DFT results

When La7In (space group Fm-3m) is calculated with AM05 (remark: doubtful: it includes the strain energy of another functional's geometry), the formation energy is -0.14 eV per atom.
We ran DFT (PBEsol) on Y3Rh2Ag (space group P4/mmm) (-0.75% biaxial strain parallel to (001)) and found that its lattice constant a is 3.386 Å, its lattice constant c is 10.70 Å, its density is 7.854 g/cm³, its mean distance to the nearest neighbour is 2.949 Å, its shortest distance from Y to its first shell of neighbours is 2.911 Å and its longest distance from Y to its first shell of neighbours is 3.386 Å.